When a Pbcn ZrO2 (001) slab in vacuum (4 cation layers) (hkl relative to a 5.0 Å × 5.6 Å × 5.2 Å cell, unpassivated) is calculated with r2SCAN+rVV10 (remark: not checked against measurements; the Pbcn crystal isn't quite a minimum; the film left that phase as it relaxed, and what it became depends on the search), the interlayer spacing between cation layers 1 and 2 (numbered from the surface, averaged over both faces) is 2.760 Å and the interlayer spacing between cation layers 2 and 3 (numbered from the surface, averaged over both faces) is 2.731 Å.
We ran optB88-vdW//rev-vdW-DF2 on HfCl3* → HfCl2* + Cl* on Si-terminated HfSi(210) (b < c < a) (remark: this method puts whole depositions too far uphill) and found that its reaction energy at infinite separation of the adsorbed species is 0.57 eV.
We ran HSE06 on r2SCAN geometries on a Ga atom (bonded to 4 O; 3.59 Å from the defect) at interstitial H (charge -1; as a hydroxyl; nearest metals Zn at 2.3 Å, Zn at 2.4 Å, Ga at 2.5 Å, Ga at 2.6 Å and In at 2.6 Å) in In-Ga-Zn oxide (amorphous, 3:1:1 metal atomic ratio) (remark: such values missed their lab check; a learned potential made the glass; it may ionize in a larger cell; metals trap two of the electrons, and in HSE06 such forms are almost never as stable as charge +1) and found that its nuclear quadrupole coupling constant C_Q of ⁷¹Ga is -23.7 MHz.
When interstitial Li at the antiphase boundary on (110) in InP (space group F-43m) (after sliding sideways from the ideal structure, charge +1) is calculated with HSE06 on r2SCAN geometries (remark: not checked against measurements; the reference site may not be converged), the segregation energy at the lowest-energy site in the fault (negative = bound) is 0.261 eV and the E_seg at the most stable site near the fault, negative for binding is 0.000 eV.
When an O atom (bonded to 3 In; 3.53 Å from the defect) at an O vacancy (charge +2; the missing O was bonded to 3 In and 1 Ga; nearest metals Ga at 2.1 Å, In at 2.5 Å, In at 2.5 Å, In at 2.6 Å and Zn at 2.8 Å) in In-Ga-Zn oxide (amorphous, 4:1:1 metal atomic ratio) is calculated with r2SCAN meta-GGA (remark: such values missed their lab check; a learned potential made the glass), the NQCC C_Q for ¹⁷O is 3.04 MHz and the asymmetry ηQ of the quadrupole coupling tensor is 0.56.
We ran HSE06 hybrid DFT on a H(i)-F(i) pair in monoclinic hafnium dioxide (overall spin moment 1 μB when the defect charge is -1, 0 μB when it is -2, metastable arrangement when it is -1) (remark: one charge is never the lowest (negative U); the pair isn't bound at some charges; the host also self-traps holes; from an extrapolated curve; such barriers missed their lab check, and real ones can be far lower) and found that its classical barrier for hole capture at charge state -2 (configuration-coordinate diagram) is 0.37 eV.
We ran ωB97M-V//ωB97X-D3(BJ) on gaseous FeF(CO) (name: carbonylfluoroiron) and found that its ground-state spin multiplicity (2S + 1) is 4.
When an N atom (bonded to 2 C and Al) of intact adsorbed Al(NMe2)3 on bare (110) face of NiAl (areal coverage of 1.08 per square nanometer) is calculated with r2SCAN on r2SCAN+rVV10 geometries (remark: the hole is probably overscreened in this small cell), the atoms-in-molecules (AIM) charge on N with the core vacancy present and its charge counted is -1.28 e and the adsorbate Bader electron gain in the core-hole state (overstates charge transfer) is 0.45.
We ran rev-vdW-DF2//r2SCAN+rVV10 on the reaction 1/2 S2(g) → S(surface) on initially bare Al(111), after adsorbing 7.3 S per nm² (0.83 nm² cell) (remark: r2SCAN+rVV10 missed its lab check; a rebuilt layer, which a real surface needn't reach) and found that its mean reaction energy between zero coverage and this coverage is -2.50 eV and its average reaction energy from 4.8 per nm² to this coverage is -2.53 eV.
When an O vacancy with added H near the interface of amorphous HfO2 on amorphous InGaZn4O7 (1.8 Å into the amorphous HfO2 from interface 1) is calculated with HSE06 hybrid DFT (remark: one site in one model; the defect moves or rebonds away from this site; a lower structure may be missing; includes a wider rearrangement of the stack; not checked against measurements), the binding energy with respect to atomic H (positive = exothermic binding), q = +2 → +2 is -0.23 eV.
We ran CCSD(T)//ωB97X-D3(BJ) on the gas-phase reaction Si(CH3)3(OCH3) + Si(OH)(OSiH3)3 → Si(OH)(CH3)3 + Si(OCH3)(OSiH3)3 (second reactant: a molecular model of a lone silanol; surface modeled: silica) (remark: not checked against measurements) and found that its ΔrH(298 K) is -0.8 kJ mol⁻¹.
When the polar Pca2₁ phase of Hf0.5Zr0.5O2 with 6.25 cat.% La and compensating vacancies on 1.56% of O sites ((111) film with εxx = εyy = -3% in the film plane, one quasirandom Hf15Zr15La2O63 supercell, monodomain, index 1 for the long axis, index 3 for the polarization direction relative to fluorite) is calculated with r2SCAN+rVV10 (remark: not checked against measurements), the elastic constant C44 is 84 GPa, the elastic constant C55 is 78 GPa and the elastic constant C66 is 113 GPa.